DFT results

| Crystal | Space group | System | Theory | Result |
|---|---|---|---|---|
| tetragonal LiCuGa2Se4 | I-4 | +1.5% [110] uniaxial strain | r2SCAN | lowest Γ-point phonon frequency excluding acoustic modes (imaginary reported as negative) 67.80 cm-1; mean clamped-ion dielectric constant 7.104; mean long-wavelength refractive index 2.665 |
| tetragonal Hf3Si2 | P4/mbm | (001) biaxial strain, ε = -1% | r2SCAN | lowest Γ-point phonon frequency excluding acoustic modes (imaginary reported as negative) 101.3 cm-1 |